Simulation summary

We ran DFT (PBEsol) on AuCu5Ga2 (space group I4/mmm) and found that its bulk modulus B0 is 152 GPa.
We ran DFT (PBEsol) on ordered AuAlS0.5Se1.5 (space group C2) and found that its bulk modulus B0 is 40 GPa.
When HfVP (space group P-62m) is calculated with MACE-MPA-0 (machine-learned potential), the bulk modulus B0 is 192 GPa.
We ran HSE06 hybrid DFT on TiPtRu2 (space group P4/mmm) and found that its bulk modulus B0 is 283 GPa.